Task: estimate the HSE06 result for orthorhombic FrCsRb2Pt2H4 (space group Amm2).
Answer: mean interatomic distance between rubidium and its 5 nearest neighbouring atoms 3.122 Å